First-principles data

A 2D slab of TiSTe (uniaxially strained in-plane by -0.75%, normal to a shortest lattice vector) was studied in PBEsol, where its a-axis length equals 3.416 Å, its lattice parameter b equals 6.041 Å, its mean nearest-neighbour distance equals 2.514 Å, its distance between the outermost atomic planes equals 3.777 Å, its shortest bond length from Ti to its first coordination sphere equals 2.401 Å and its maximum distance from Ti to its first-shell neighbors equals 2.403 Å.
Within PBE+U, a 2D slab of WMoTe4 is found to have an E_vac − E_VBM of 4.82 eV.